Simulation summary

Q: What does r²SCAN give for SrGa(BO3)F2 (P-62c)?
A: The bulk modulus is 87 GPa.

Task: estimate the r²SCAN result for ZrOSe (P2_13).
Answer: lattice thermal conductivity along a at 300 K by the Boltzmann equation in r2SCAN 8.09 W/(m K), lattice thermal conductivity along b at 300 K by the Boltzmann equation in r2SCAN 8.09 W/(m K), lattice thermal conductivity along c at 300 K by the Boltzmann equation in r2SCAN 8.09 W/(m K), free path beyond which half of the heat is carried at 300 K by the Boltzmann equation in r2SCAN 49.0 nm, mean lattice thermal conductivity with one isotope of each element at 300 K by the Boltzmann equation in r2SCAN 8.37 W/(m K) and share of the heat-carrying phonons' scattering that is by four-phonon collisions at 300 K by the Boltzmann equation in r2SCAN 3.0 %